Computed values

We ran r²SCAN on tetragonal Ni₂LaGeAs (space group P4/nmm, tetragonal) and found that its lowest principal value of ρe-ph at 300 K from r2SCAN with any correction for spin-orbit interaction is 22.87 μΩ cm.
We ran r²SCAN on Y3Mg2Pd3 (space group P63/mcm) and found that its lowest principal value of ρe-ph at 300 K from r2SCAN with any correction for spin-orbit interaction is 65.61 μΩ cm.
We ran r²SCAN on tetragonal yttrium aluminum sulfide (Y₅AlS₄) (space group I4/m, tetragonal) and found that its lowest principal value of ρe-ph at 300 K from r2SCAN with any correction for spin-orbit interaction is 22.46 μΩ cm.
When monoclinic intermetallic Sm₅Zn (space group C2/m, monoclinic) is calculated with r²SCAN, the lowest principal value of ρe-ph at 300 K from r2SCAN with any correction for spin-orbit interaction is 108.69 μΩ cm.